trigonal ordered Sc4.5Al1.5N (P-3m1, no. 164); HSE; density of states within about 0.4 eV of the Fermi energy: 0.642 states/eV per atom